DFT results

Within r2SCAN, Ar bound to the Al vacancy in Al₃Sc (scandium trialuminide) in Pm-3m, #221 (Ar next to 4 Sc and 8 Al) is found to have a minimum Ar-Sc distance of 2.95 angstrom, a minimum Ar-Al distance of 3.03 angstrom and an Ar–vacancy distance (vacancy on the nearest ideal Al site) of 0.00 angstrom.